Computed values

Compound	Symmetry	System	Method	Average distance from Y to its 8 nearest neighbors [Å]	Average distance from La to its 8 nearest neighbors [Å]
Ta2YLaO8	P2/c	2/2 superlattice	HSE06	2.420	2.482